Calculated properties

According to r2SCAN+rVV10, a C atom (in a molecule with no bond to the surface; bonded to H, 2 C and Ru; one of 10 alike) of intact adsorbed RuCp2 on non-crystalline Al2O3 carrying 7.2 OH per nm² of surface (adsorbed at an areal density of 0.90/nm²) (remark: one small patch, and a learned potential made the glass; the surface is metastable, as it has a lower form) has a C-H bond distance of 1.08 Å, a d_C-C of 1.43 Å, a C-Ru bond distance of 2.18 Å and a vertical distance above the highest heavy atom of the adsorbate-free surface of 0.2 Å.
According to r2SCAN+rVV10, a C atom (bonded to 3 H and C; one of 2 alike) of intact adsorbed AlMe2(OiPr) on F-covered α-cristobalite SiO2(101) (F coverage = 4.9 nm⁻²) (adsorbed at an areal density of 0.61/nm²) has a C-H bond distance of 1.09 Å, a d_C-C of 1.51 Å and a vertical distance above the highest heavy atom of the adsorbate-free surface of 1.7 Å.
According to r2SCAN+rVV10, a C atom (bonded to H and 2 C; one of 5 alike) of intact adsorbed benzaldehyde on (-111)-oriented monoclinic ZrO2 after surface hydroxylation (4.5 × 10¹⁴ OH/cm² in bridging sites) (adsorbed at an areal density of 0.75/nm²) (remark: a bond of the surface opens) has a C-H bond distance of 1.08 Å, a d_C-C of 1.39 Å and a vertical distance above the highest heavy atom of the adsorbate-free surface of 1.8 Å.
At the r2SCAN+rVV10 level, a C atom (bonded to 3 H and Al; one of 2 alike) of intact adsorbed AlMe2(OiPr) on clean Ge(100)-p(2×2) with buckled dimers (adsorbed at an areal density of 0.78/nm²) shows a C-H bond distance of 1.09 Å, a C-Al bond distance of 1.96 Å and a vertical distance above the highest heavy atom of the adsorbate-free surface of 2.9 Å.
According to r2SCAN+rVV10, a C atom (bonded to 2 H, N and C; one of 4 alike) of intact adsorbed SiH2(NEt2)2 on Ru(0001) with 1 ML of H in fcc sites (adsorbed at an areal density of 0.63/nm²) (remark: at best metastable, as a reacted form is lower) has a C-H bond distance of 1.09 Å, a C-N bond distance of 1.48 Å, a d_C-C of 1.52 Å and a vertical distance above the highest heavy atom of the adsorbate-free surface of 3.5 Å.
According to r2SCAN+rVV10, a C atom (bonded to 3 H and C; 3.5 Å above the adsorbate-free surface's top heavy atom; one of 3 alike) of intact adsorbed Si(OEt)4 on bare Cu(111) (coverage 0.67 per nm²) has a C-H bond distance of 1.09 Å and a d_C-C of 1.51 Å.
At the r2SCAN+rVV10 level, a C atom (bonded to H, 2 C and Ru; one of 10 alike) of intact adsorbed RuCp2 on clean β-Si3N4(10-10) surface (adsorbed at an areal density of 0.76/nm²) shows a C-H bond distance of 1.08 Å, a d_C-C of 1.42 Å, a C-Ru bond distance of 2.22 Å and a vertical distance above the highest heavy atom of the adsorbate-free surface of 3.3 Å.
According to r2SCAN+rVV10, a C atom (bonded to 3 H and Si; one of 3 alike) of intact adsorbed SiMe3(NMe2) on bare Ta(110) surface (adsorbed at an areal density of 0.81/nm²) has a C-H bond distance of 1.09 Å, a C-Si bond distance of 1.87 Å and a vertical distance above the highest heavy atom of the adsorbate-free surface of 5.4 Å.